DFT results

Calculations on the Ag-Zn compound AgZn₅ (Cmmm, orthorhombic) with GGA-PBEsol yield a reflectance at 589 nm of 84.23 %, a refractive index at 589 nm of 1.322, an extinction coefficient at 589 nm of 5.306, a refractive index at 193 nm of 0.485 and an extinction coefficient at 193 nm of 1.803.

With HSE06+BSE, we obtain for magnesium telluride (MgTe) (P4₂/mnm, tetragonal) (+1% [100] uniaxial strain, lateral dimensions fixed) a reflectance at 589 nm of 21.61 % and a refractive index at 589 nm of 2.737.

Calculations on magnesium iridium oxide (Mg₃IrO₆) (R3̄, rhombohedral) (+2% isotropic strain within the (0001) plane) with OFR2 yield a reflectance at 589 nm of 32.38 %, a refractive index at 589 nm of 1.385, an extinction coefficient at 589 nm of 1.583, a refractive index at 193 nm of 1.820 and an extinction coefficient at 193 nm of 1.334.

With G0W0+BSE, we obtain for orthorhombic CdO₃Ti (Pnma, orthorhombic) (uniaxial strain ε = +1.6% along [001]) a reflectance at 589 nm of 20.83 % and a refractive index at 589 nm of 2.679.

With GGA-PBEsol, we obtain for niobium cobalt germanide (NbCo₃Ge₂) (P4/mmm, tetragonal) a reflectance at 589 nm of 54.94 %, a refractive index at 589 nm of 3.372, an extinction coefficient at 589 nm of 3.290, a refractive index at 193 nm of 1.801 and an extinction coefficient at 193 nm of 2.991.

Calculations on AgF3 (C2/m) with r²SCAN+D3(BJ) (remark: doubtful: a missing or small moment may come from starting with too little spin, or none) yield a reflectance at 589 nm of 24.23 %, a refractive index at 589 nm of 2.651, an extinction coefficient at 589 nm of 0.815, a refractive index at 193 nm of 0.878 and an extinction coefficient at 193 nm of 0.068.

With GGA-PBEsol, we obtain for tantalum vanadium germanide (TaV₂Ge₂) (P4/mbm, tetragonal) (+2% [100] uniaxial strain, lateral dimensions fixed) a reflectance at 589 nm of 53.87 %, a refractive index at 589 nm of 3.277, an extinction coefficient at 589 nm of 3.182, a refractive index at 193 nm of 2.040 and an extinction coefficient at 193 nm of 2.684.

Calculations on Cu6SiGe (Pmm2) (-3% uniaxial strain along [100], other dimensions held) with r²SCAN yield a reflectance at 589 nm of 42.32 %, a refractive index at 589 nm of 2.591, an extinction coefficient at 589 nm of 2.252, a refractive index at 193 nm of 1.554 and an extinction coefficient at 193 nm of 1.986.